First-principles data

Sc3Ru2RhGa3 (space group P-62m)
functional: r2SCAN
bulk modulus K: 135 GPa

trigonal YSc₃C₂S₂ (space group P3m1, trigonal)
functional: r2SCAN
bulk modulus K: 127 GPa